Computed values

InGaZnO$_4$ quenched into the amorphous state at 3 K ps⁻¹, In atom (neighbours O at 2.07, 2.15, 2.18, 2.19, 2.22 and 2.24 Å; nearest metal Zn at 3.02 Å; 3.31 Å from the defect) at an O vacancy with one H 4.1 Å away (charge 0; as H on metal; the missing O was bonded to 1 In, 1 Ga and 1 Zn; the metals nearest to the vacant site are In at 2.2 Å, Zn at 2.3 Å, In at 2.5 Å, Zn at 2.5 Å and Zn at 3.2 Å) by HSE06 on r2SCAN geometries (remark: not checked against measurements; a learned potential made the glass; the structure isn't a minimum in HSE06; it may ionize in a larger cell; this method's Ga and In couplings were 30 to 70% too small in two measured radicals; the isotropic part lacks core polarization; this form is never the stable one in HSE06) => isotropic ¹¹⁵In hyperfine coupling 159 MHz, principal ¹¹⁵In hyperfine value (smallest in size) 156 MHz, principal ¹¹⁵In hyperfine value (middle in size) 156 MHz, principal ¹¹⁵In hyperfine value (largest in size) 164 MHz
amorphous 2:1:1 indium-gallium-zinc oxide, In atom (neighbours O at 2.13, 2.13, 2.21, 2.22, 2.28 and 2.30 Å; nearest metal Zn at 2.87 Å; 4.97 Å from the defect) at an O vacancy with one H 2.0 Å away (charge 0; as H on metal; the missing O was bonded to 1 In, 1 Ga and 1 Zn; the metals nearest to the vacant site are Ga at 1.7 Å, In at 2.3 Å, Zn at 2.6 Å, Zn at 2.9 Å and Ga at 3.4 Å) by DFT-r2SCAN (remark: not checked against measurements; a learned potential made the glass; this method's Ga and In couplings were 30 to 70% too small in two measured radicals; the isotropic part lacks core polarization; this form is never the stable one in HSE06) => isotropic ¹¹⁵In hyperfine coupling 92.1 MHz, principal ¹¹⁵In hyperfine value (smallest in size) 89.2 MHz, principal ¹¹⁵In hyperfine value (middle in size) 89.6 MHz, principal ¹¹⁵In hyperfine value (largest in size) 97.4 MHz